[r2SCAN+rVV10] cubic magnesium germanide, niobium incorporated on the magnesium sublattice, substitution level 1/32 (remark: doubtful: the moment doesn't fit the electron count, so bands are partly filled on this k-mesh): net spin moment of the cell = 2.77 μB, largest spin moment on one atom = 1.391 μB
[SCAN+rVV10] BeAs2 [P21/c], neutral As interstitial, 48-atom cell: net spin moment of the cell = 1 μB, largest spin moment on one atom = 0.305 μB